Computed values

| crystal | symmetry | system | functional | result | experiment |
|---|---|---|---|---|---|
| Nb6I13F | No. 9 | - | r²SCAN+rVV10 | calculated band-gap energy 0.6 eV | - |
| BaZrSn | No. 129 | - | r²SCAN+rVV10 | rigidity modulus 17 GPa; elastic modulus (E) 44 GPa | - |
| Hf3CoIrCuInSb2 | No. 156 | - | r2SCAN | D_calc 11.37 g/cm3; ΔE vs. competing phases 29 meV atom⁻¹; cohesion energy 5.34 eV atom⁻¹ | - |
| RbY2CuS4 | No. 63 | - | r2SCAN | formation enthalpy -1.9 eV atom⁻¹ | - |
| InV2Cl6 | No. 10 | - | r²SCAN+rVV10 | formation enthalpy -1.6 eV atom⁻¹ | - |
| ScAlZr2N2 | No. 194 | (10-12) slab | r2SCAN | surface energy γ 1.8 J/m² | - |
| Tl2WO6 | No. 150 | - | HSE06 | calculated minimum direct energy gap 2.50 eV; calculated band-gap energy (incl. SOC) 2.50 eV | - |
| Cd4ZnO5 | No. 160 | - | r2SCAN | volume 15 Å^3/atom | - |
| YHf2Re6 | No. 141 | - | r2SCAN | bulk modulus 252 GPa | - |
| YAl4 | No. 74 | - | r2SCAN | formation enthalpy -0.4 eV atom⁻¹ | - |
| Ga2S3 | No. 164 | - | DD-r²SCANH with spin-orbit coupling | calculated band-gap energy 3.0 eV | Ga2S3 (α, monoclinic, Cc): optical gap = 3.44 eV |
| KHfAsSe | R3m | - | r2SCAN | D_calc 5.96 g/cm3; ΔE vs. competing phases 23 meV atom⁻¹; cohesion energy 4.43 eV atom⁻¹ | - |
| Cd2Si3Se8 | No. 81 | Al_Si defect | the study of a defect (r²SCAN, against HSE06's band edges, with one trapped carrier's self-interaction removed) | defect formation energy for a midgap Fermi level, minimized over the allowed atomic chemical potentials 0.00 eV | - |
| Zn8TeSe7 | F-43m | - | r2SCAN | calculated band-gap energy 1.6 eV | - |
| Sr3(AsO4)2 | R-3m | (11-20) surface | r2SCAN | surface energy γ 0.8 J/m² | - |
| Sc2O | No. 164 | (01-12) slab | r²SCAN+rVV10 | surface energy γ 1.6 J/m² | - |